First-principles data

Ba2Au4Zn3Ga in P-4m2 (+4.5% biaxial strain in the (001) plane) was studied in r2SCAN+D4, where its density of states within about 0.2 eV of the Fermi level equals 0.347 states/eV per atom. CsBaHgBi in F-43m (on the lattice of RbBaHgBi) was studied in TPSS, where its mean electron effective mass equals 0.16 electron masses. Within DFT-r2SCAN, Ag2ScAlSTe3 in P1 (on the lattice of Ag2AlGaSTe3) (remark: doubtful) is found to have a mean electron effective mass of 0.76 electron masses. HgZnO2 in R-3m (-0.8% biaxial strain in the (10-10) plane) was studied in DFT-HSE06 (remark: doubtful: a label or description may not fit the structure that was computed), where its volume equals 13.5 Å³ per atom. Mg2Zn3SSe4 in R3m (+3% biaxial strain in the (10-10) plane) was studied in DFT-HSE06, where its theoretical smallest direct gap equals 2.363 eV. ordered In0.8Al0.2As in Cm (-0.75% biaxial strain in the (100) plane) was studied in DFT-PBEsol, where its energy relative to the unstrained cell equals 1.061 meV/atom and its mean in-plane stress, positive in tension equals -0.830 GPa. Within r2SCAN+rVV10, C10H8As3O6V in C2 is found to have a theoretical smallest direct gap of 1.883 eV. Within DFT-r2SCAN, InGa5AsSb5 in P3m1 is found to have a volume of 28.8 Å³ per atom. In2Se in P-3m1 was studied in DFT-r2SCAN, where its density of states within about 0.2 eV of the Fermi level equals 0.292 states/eV per atom and its mean Fermi velocity equals 9.167 10⁵ m/s. Ga3NAs2 in I-4m2 was studied in PET-OMat-S+D3(BJ) (machine-learned potential), where its volume equals 18.5 Å³ per atom. GeSiC in Ima2 (at 3 GPa) was studied in DFT-PBEsol, where its density of states within about 0.2 eV of the Fermi level equals 0.397 states/eV per atom. FePt2Co in Pmmm was studied in DFT-PBEsol, where its formation energy equals -0.14 eV per atom.